When Ca2BaF6 in Immm, #71 is calculated with DFT-HSE06 (remark: without LO-TO splitting), the highest optical phonon frequency at Γ is 364 cm⁻¹.
We ran DFT-r2SCAN on Al2CaO4 in P2_1, #4 (remark: without LO-TO splitting) and found that its highest optical phonon frequency at Γ is 895 cm⁻¹.
When TiGeO4 in P2_12_12, #18 is calculated with DFT-r2SCAN (remark: without LO-TO splitting), the highest optical phonon frequency at Γ is 800 cm⁻¹.
We ran r2SCAN+rVV10 on Na2Zr(OH)6 in P-3 (remark: without LO-TO splitting) and found that its highest optical phonon frequency at Γ is 3665 cm⁻¹.